Compound & Space group & Case & Method & net magnetization [μB/atom] \\
\hline
LiNi₂ & Imma & - & HSE & 0.44 \\
TiTaFeCo & F-43m & -3% biaxial strain in the (001) plane, other dimensions held & r²SCAN & 0.45 \\